DFT results

Ta₄ReWMnV in Pmm2, No. 25 by HSE06 => formation energy -0.07 eV/atom
CaMn₂NP in Cmcm, No. 63 by r²SCAN (remark: doubtful) => formation energy -0.82 eV/atom
Ti₂VMoTe₈ in Pmm2, No. 25 by LDA (remark: doubtful: it includes the strain energy of another functional's geometry) => formation energy -0.39 eV/atom
Hg₃SeTe₂ in C2, No. 5 by LDA => formation energy -0.12 eV/atom
SnGe₂STe₂ in Imm2, No. 44 by BLYP (remark: doubtful: it includes the strain energy of another functional's geometry) => formation energy -0.17 eV/atom
HgMg4S3Se2 in Imm2 by GGA-PBEsol => formation energy -1.08 eV/atom
Zn₉Ni₂Au in P4/mmm, No. 123 by MACE-MPA-0 (machine-learned potential) => formation energy -0.14 eV/atom
La₂AsTe in P6₃/mmc, No. 194 by MS0 => formation energy -1.72 eV/atom
InLaAu₂Zn₂ in C2/m, No. 12 by HSE06 => formation energy -0.52 eV/atom
high quartz (SiO₂) by MACE-MPA-0 (machine-learned potential) => formation energy -2.97 eV/atom; vs experimental value: SiO2 (crII): formation enthalpy -910.7 kJ/mol (298.15 K)
PbHSeBr in P63mc by N12 => formation energy -0.40 eV/atom
WO₃ in P-42₁m, No. 113 by GGA-PBEsol => formation energy -2.20 eV/atom; vs experimental value: WO3 (P21/c): formation enthalpy -836.8 kJ/mol, or -2.168 eV/atom (298 K, summed from stepwise oxidation enthalpies)